Formula  Case  Functional  Remark  Result
ZB ZnS(110) at a coverage of 1 H2S per top-layer Zn (2/3 as H2S*, 1/3 as SH* + H*)  band of the bend of SH bonded to Si and Zn (the lower in wavenumber of 2 such; one mode per cell) at the reacting site after the step S-H* + SiMe3(NMe2) → S-SiMe3* + HNMe2, supercell cross-section 1.2 nm²  rev-vdW-DF2  not checked against measurements; the product may have lower forms  surface-normal component of the infrared intensity per cell 0.0 km/mol
(101)-oriented alpha-cristobalite SiO2 with 4.9 Q3 Si-OH surface sites per nm²  band of the Si-O stretch of O bonded to Hf and Si (mixed with the Hf-O stretch of O bonded to Hf and Si; one mode per cell) at the reacting site after the step Hf-O-H* + Zr(NMe2)4 → Hf-O-Zr(NMe2)3* + HNMe2 (earlier: HfCl4 binds at O-H and loses Cl as HCl, then H2O replaces the grafted group's Cl with OH, releasing HCl (three times)), supercell cross-section 1.6 nm²  r²SCAN+rVV10  not checked against measurements; the product may have lower forms  surface-normal component of the infrared intensity per cell 280 km/mol
bare Ir(111) surface  band of the scissor of CH2 bonded to two Ir (one mode per cell) at the reacting site after the step Me* → CH2* + H* (earlier: Me is adsorbed alone), supercell cross-section 1.0 nm²  r²SCAN+rVV10  not checked against measurements; other bonds also changed, which the equation doesn't show; the product may have lower forms  surface-normal component of the infrared intensity per cell 2.8 km/mol
hydroxylated (-111)-oriented monoclinic HfO2 surface with 2.3 × 10¹⁴ terminal and 2.3 × 10¹⁴ bridging OH per cm²  band of the bend of OH bonded to Hf and Mo (mixed with the Hf-O stretch of OH bonded to Hf and Mo; the lower in wavenumber of 2 such; one mode per cell) at the reacting site after the step O-MoF5* + H2O → O-MoF4(OH)* + HF (earlier: MoF6 binds at O-H and loses F as HF), supercell cross-section 1.3 nm²  DFT-PBEsol  not checked against measurements; other bonds also changed, which the equation doesn't show; the product may have lower forms; less sure, as it couples to atoms that were held; rough, from few k-points  sum of the two in-plane components of the infrared intensity per cell 150 km/mol
bare Ru(0001) surface  band of the C-O stretch of CO bonded to W (the lower in wavenumber of 2 such; 2 modes per cell) at the reacting site after the step W(CO)6 → W(CO)5* + CO*, supercell cross-section 1.0 nm²  DFT-PBEsol  not checked against measurements; the product may have lower forms  surface-normal component of the infrared intensity per cell 9.3 km/mol
β-phase Si3N4 (0001) surface with areal densities of 6.0 NH2/nm² and 6.0 NH/nm²  band of the bend of CH bonded to two C and Ru (mixed with the C-C stretch of CH bonded to two C and Ru; the highest in wavenumber of 4 such; one mode per cell) at the reacting site after the step N-H* + Ru(EtCp)(dmpd) → N-Ru(EtCp)* + Hdmpd (dmpd = 2,4-dimethylpentadienyl), supercell cross-section 1.5 nm²  rev-vdW-DF2  not checked against measurements; the product may have lower forms  surface-normal component of the infrared intensity per cell 0.2 km/mol
amorphous InGaZnO4 with 6.9 OH per nm²  band of the O-H stretch of OH bonded to Ga and Mo (one mode per cell) at the reacting site before the step O-H* + O-MoO2Cl* → (O)2MoO2* + HCl (earlier: MoO2Cl2 binds at O-H and loses Cl as HCl), 1.2 nm² cell  r²SCAN+rVV10  not checked against measurements; one small patch, and a learned potential made the glass  surface-normal component of the infrared intensity per cell 17 km/mol
bare monoclinic WO3 (001) slab  band of the Mo-Cl stretch of Cl bonded to Mo (mixed with the W-O stretch of O bonded to Mo and W; one mode per cell) at the reacting site after the step MoO2Cl2 → MoO2Cl* + Cl*, supercell cross-section 1.1 nm²  rev-vdW-DF2  not checked against measurements; the product may have lower forms  surface-normal component of the infrared intensity per cell 6.2 km/mol
otherwise H-passivated (110) surface of Ge  band of the bend of GeH bonded to three Ge (mixed with the Ge-B stretch of BH2 bonded to Ge; 7 modes per cell) at the reacting site after the step BH3(g) → BH2* + H* (at two bonded surface atoms (bare Ge and bare Ge)), supercell cross-section 1.4 nm²  r²SCAN+rVV10  not checked against measurements; the product may have lower forms  surface-normal component of the infrared intensity per cell 4.3 km/mol
Si0.5Ge0.5(100) bearing OH at the Si end and H at the Ge end of each dimer, zigzagging along the dimer row  band of the torsion of OH bonded to Si (2 modes per cell) at the reacting site after the step O-H* + MoO2Cl2 → O-MoO2Cl* + HCl, supercell cross-section 1.2 nm²  rev-vdW-DF2  not checked against measurements; one random arrangement of the alloy; the product may have lower forms  surface-normal component of the infrared intensity per cell 13 km/mol
4H-SiC(0001) slab with one OH adsorbed on every first-layer Si atom  band of the Mo-O stretch of O bonded to Mo (mixed with the bend of OH bonded to Si; one mode per cell) at the reacting site after the step O-H* + MoO2Cl2 → O-MoO2Cl* + HCl, supercell cross-section 1.0 nm²  r²SCAN+rVV10  not checked against measurements; an idealized termination; the product may have lower forms  surface-normal component of the infrared intensity per cell 79 km/mol
AlN(10-10) with 1 ML NH2 atop surface Al and 1 ML H atop surface N (one per site)  band of the symmetric Si-C stretch of CH3 bonded to Si (mixed with the Al-N stretch of NH bonded to Al and Si; Si-N stretch of NH bonded to Al and Si; the lower in wavenumber of 2 such; one mode per cell) at the reacting site after the step N-H* + SiMe3(NMe2) → N-SiMe3* + HNMe2, supercell cross-section 0.9 nm²  rev-vdW-DF2  not checked against measurements; the product may have lower forms; less sure, as it couples to atoms that were held  surface-normal component of the infrared intensity per cell 2.9 km/mol
bare Rh(111) surface  band of the bend of NH bonded to N and two Rh (the lower in wavenumber of 2 such; one mode per cell) at the reacting site after the step N2H4 → NHNH2* + H* (N2H4 dissociates at a bond to H), supercell cross-section 1.0 nm²  DFT-PBEsol  not checked against measurements; the product may have lower forms  surface-normal component of the infrared intensity per cell 0.0 km/mol
clean Si0.25Ge0.75(001)-(2×1) surface  band of the Si-H stretch of SiH bonded to two Ge and Si (one mode per cell) at the reacting site after the step PH3(g) → PH2* + H* (at the two atoms of one dimer (bare Si and bare Si)), supercell cross-section 2.5 nm²  DFT-PBEsol  not checked against measurements; the product may have lower forms  surface-normal component of the infrared intensity per cell 10 km/mol
Si(100)-(2×1) with the dangling bond of each dimer atom saturated by H  band of the skeletal bend at Si bonded to C, two O and Si (mixed with the motion of the slab's own bonds; the 3rd highest in wavenumber of 3 such; one mode per cell) at the reacting site after the step Si-H* + SiPh(OMe)3 → Si-SiPh(OMe)2* + MeOH, supercell cross-section 1.2 nm²  DFT-PBEsol  not checked against measurements; the product may have lower forms; less sure, as it couples to atoms that were held  surface-normal component of the infrared intensity per cell 0.2 km/mol
Mo(110)-(2×1)-O with O in threefold hollows at half-monolayer coverage  band of the symmetric Mo-O stretch of OH bonded to three Mo (one mode per cell) at the reacting site after the step H2O → OH* + H* (H2O dissociates at a bond to H), supercell cross-section 1.1 nm²  r²SCAN+rVV10  not checked against measurements; the product may have lower forms  surface-normal component of the infrared intensity per cell 3.3 km/mol
clean GaAs(110)  band of the Ga-N stretch of N bonded to two C and Ga (mixed with the motion of the slab's own bonds; skeletal bend at N bonded to two C and Ga; the lower in wavenumber of 2 such; one mode per cell) at the reacting site after the step SiMe3(NMe2) → SiMe3* + NMe2*, supercell cross-section 1.4 nm²  r²SCAN+rVV10  not checked against measurements; the product may have lower forms  surface-normal component of the infrared intensity per cell 1.0 km/mol
bare W(110) surface  band of the C-H stretch of CH bonded to two C and W (the highest in wavenumber of 3 such; 2 modes per cell) at the reacting site after the step aniline → NHPh* + H* (aniline dissociates at a bond to H), supercell cross-section 1.1 nm²  rev-vdW-DF2  not checked against measurements; the product may have lower forms  surface-normal component of the infrared intensity per cell 0.7 km/mol
amorphous Al2O3 with 7.2 OH per nm²  band of the O-H stretch of OH bonded to two Al (the higher in wavenumber of 2 such; one mode per cell), 1.1 nm² cell  rev-vdW-DF2  not checked against measurements; one small patch, and a learned potential made the glass  surface-normal component of the infrared intensity per cell 27 km/mol
bare monoclinic ZrO2 (-111) slab  band of the Mo-O stretch of O bonded to Mo and two Zr (one mode per cell) at the reacting site after the step MoO2Cl2 → MoO2Cl* + Cl*, supercell cross-section 1.3 nm²  DFT-PBEsol  not checked against measurements; the product may have lower forms; rough, from few k-points  sum of the two in-plane components of the infrared intensity per cell 530 km/mol
hydroxylated bixbyite-type Y2O3(111) (3.1 bridging OH nm⁻²)  band of the Si-O stretch of O bonded to Si and two Y (one mode per cell) at the reacting site after the step O-H* + SiMe3(NMe2) → O-SiMe3* + HNMe2, supercell cross-section 1.9 nm²  rev-vdW-DF2  not checked against measurements; the product may have lower forms  surface-normal component of the infrared intensity per cell 160 km/mol